Br5 Sn2 Tl1 (I4/mcm), ion: Br, by: vacancy, directions: 1 by a search for hops corrected in HSE06 (with a learned potential, which alone relaxed some or all structures) => migration barrier for Br by vacancies along the easiest path, by HSE06 0.285 eV